Computed values

SiBrCl3* on Si-terminated Mo5Si3(110) was studied in rev-vdW-DF2 (remark: this method missed its lab check on binding energies), where its adsorption free energy in the harmonic approximation at 200 °C and 10 Pa equals 0.82 eV, its adsorption free energy in the harmonic approximation at 300 °C and 10 Pa equals 1.07 eV and its adsorption free energy in the harmonic approximation at 400 °C and 10 Pa equals 1.32 eV. the reaction Mo((CH3)3CN)2(N(CH3)2)2(NH)* → Mo((CH3)3CN)2(HN(CH3)2)(N(CH3)2)N* on Mo/N-terminated β-Mo2N(001) was studied in harmonic transition-state theory on rev-vdW-DF2 (remark: this method missed its lab check on barriers; further bonds break past the saddle), where its 200 °C forward rate constant, log10(k/s⁻¹) equals 4.7, its 300 °C forward rate constant, log10(k/s⁻¹) equals 6.1, its 400 °C forward rate constant, log10(k/s⁻¹) equals 7.0 and its 300 °C reverse rate constant, log10(k/s⁻¹) equals 7.3. Within ωB97X-D3(BJ), the gas-phase reaction MoCl5 + Si(OOH)(OSiH3)3 → Mo(OOSi(OSiH3)3)Cl4 + HCl (second reactant: a molecular model of a hydroperoxide; surface modeled: silica) (remark: the new group bends back onto the metal, which a surface may not allow) is found to have an entropy of reaction at 298 K and 1 bar of -69.0 J/(mol K) and a ΔZPE_rxn of -10.3 kJ/mol. An O atom (bonded to 1 Ga and 2 Zn at 1.82 to 1.93 Å) in amorphous InGaZnO4 (a-InGaZnO4) (pristine, quenched model 1) was studied in HSE06 on r2SCAN geometries (remark: such values missed their lab check; a learned potential made the glass), where its ¹⁷O quadrupole coupling C_Q (eQV_zz/h) equals 5.10 MHz. An added Al atom (bonded to 1 O at 1.87 Å, 1 C at 2.07 Å and 1 Al at 2.83 Å; in the electrode's outer plane) at Al on Ti's site (in the electrode's outer plane) in a stack of amorphous HfO2 capacitor with Ti3AlC(001) electrodes was studied in LAK ΔSCF on r2SCAN geometries (remark: atoms' shifts narrowly missed their lab check; one small model of the interface; the stack's own moments are left out; the frozen core made Al's shifts 12% off in test molecules), where its EB(Al 2p) − mean EB(Al 2p, defect-free electrode interior) equals 1.54 eV. Within ωB97X-D3(BJ), gaseous RhCp(CO)(PF3)⁻ (doublet, anion of: carbonyl(cyclopentadienyl)(trifluorophosphine)rhodium) is found to have a Rh partial atomic charge (Hirshfeld) of 0.11 e, a Hirshfeld charge on the Cp ligand of -0.54 e, a Hirshfeld charge of the carbonyl ligand of -0.28 e, a net charge on the trifluorophosphine ligand from Hirshfeld population analysis of -0.29 e, an integrated spin density on the Rh atom (Hirshfeld partitioning) of 0.49 and a Hirshfeld spin population on the Cp ligand of 0.23. Within r2SCAN (VASP), Au-site Te at the (111) ISF in cubic Au (space group No. 225) (ΔE = E(site) − E(bulk site)) (remark: not checked against measurements) is found to have an E_seg (hexagonal stacking, 1.2 Å from the fault midplane) of -0.135 eV, a site energy at 3.6 Å from the fault center (cubic stacking) of -0.068 eV, a site energy at 6.0 Å from the fault center (cubic stacking) of -0.017 eV and a site energy at 10.7 Å from the fault center (cubic stacking) of -0.001 eV. Within r2SCAN ΔSCF on r2SCAN+rVV10 geometries, a C atom (in C3H9Si; bonded to 3 H and Si; one of 3 alike) of the adsorbed product of the step SiMe3Cl → SiMe3* + Cl* on bare Si(100) slab with p(2×2) dimer buckling (surface concentration Γ = 0.85 nm⁻²) (remark: its lab check passed, but had no case like this; the product may have lower forms) is found to have an EB(C 1s) (adsorbate-free surface E_vac = 0, calibrated to one experimental line) of 289.00 eV. Within HSE06//r2SCAN+rVV10, the removal of one surface atom as SnCl4(g) on initially bare rutile SnO2(110), after replacing 2.3 O per nm² by 2 Cl each (1.29 nm² cell) (remark: not checked against measurements; an upper bound; sensitive to the slab's thickness) is found to have a ΔE_rem (minimum over sites found, any ligands supplied by the surface) of 7.35 eV. the gas-phase dissociation TiClBr3 → TiClBr2 + Br was studied in B2GP-PLYP-D3(BJ)//ωB97X-D3(BJ) (remark: not checked against measurements), where its bond dissociation energy at 0 K equals 3.50 eV. Reacted HCOOH (split into CHO2 (on Si) and H (on O)) on dehydrated a-SiO2 (strained, exposed Si sites, 1.4 free OH nm⁻²) (surface concentration Γ = 0.69 nm⁻²) was studied in r2SCAN on r2SCAN+rVV10 geometries (remark: one small patch, and a learned potential made the glass; the surface is metastable, as it has a lower form; other products may be lower), where its vacuum-level shift upon adsorption (vs. the adsorbate-free surface) equals -0.18 eV. a short-circuited Pt(111)/wurtzite Al0.67Sc0.33N(0001)/Pt(111) capacitor (8 cation planes thick, ordered alloy with zigzag chains of the rarer cation, fcc Pt strained to fit the film, abrupt single-domain model, with 1/3 N removed for each outermost cation at its top interface, polarized away from the top interface) was studied in PBEsol with a finer k-mesh on r2SCAN+rVV10 geometries (remark: the same calculation in HSE06 missed its lab check), where its Φn (P pointing away from the interface) equals 1.34 eV, its EC − EF at the interface that the polarisation points towards equals 1.87 eV, its φBp at the interface where P points from the electrode into the film equals 1.53 eV and its hole Schottky barrier height with polarization pointing toward the interface equals 1.00 eV. Si–N bond cleavage by H3PO4 together with H3O⁺ in the silicon nitride cluster model Si(NH2)2(OH)-NHSiH3 in aqueous solution (associative reaction path, 1 M etchant as a preformed complex, 3 added explicit waters) was studied in ωB97M-V/SMD//B3LYP-D4 (remark: this method missed its lab check; probably overstates the barrier, as another protonated group would leave first; ωB97M-V's Si-N barriers are far below those from measured etch rates), where its gas-phase electronic term ΔE‡_gas of the Gibbs energy of activation at 25 °C equals 132.4 kJ/mol, its continuum solvation contribution to ΔG‡ at 25 °C equals -83.7 kJ/mol, its contribution of the zero-point energy change to the free energy of activation at 25 °C equals -1.4 kJ/mol, its thermal enthalpy contribution to ΔG‡ at 25 °C equals -4.5 kJ/mol and its entropy correction (-TΔS) to the Gibbs activation energy at 25 °C equals 8.6 kJ/mol. layered hexagonal (held flat) Al0.67Sc0.33N with La on 16.7% of the cation sites (clamped to the wurtzite phase's (0001) plane at +2% biaxial strain, one quasi-random Al24Sc16La8N48 cell) was studied in r2SCAN+rVV10, where its ECN(N) equals 3.4 and its average first-shell bond length of N equals 1.989 Å. Within HSE06, B on C's site in 3C-SiC (space group F-43m) (in its lowest form at each charge) (remark: the spin is unsure; not checked against measurements) is found to have an ε(0/+) − Ev of 0.17 eV, a pressure derivative of the (+1/0) level position above the valence-band maximum of 1 meV/GPa and a pressure derivative of the (+1/0) level depth below the conduction-band minimum of -4 meV/GPa. Within r2SCAN + T-matrix and Boltzmann transport, the point defect Er_Si in zinc-blende Ge0.5Si0.5 (space group #216) (chemically ordered cell, net defect charge +1, Er relaxes away from the substitutional site, carrier scattering of phonons omitted) (remark: this method missed its lab check on dopants that give free carriers; rough, as its electronic state depends on the k-points; the real, disordered material conducts heat much less well; sensitive to a small gap between the defect's levels) is found to have a critical defect density nc for a 10% loss of lattice thermal conductivity (LTC) at 300 K of 5.8e+17 per cm³ and a critical defect density nc for a 50% loss of lattice thermal conductivity (LTC) at 300 K of 1.3e+19 per cm³.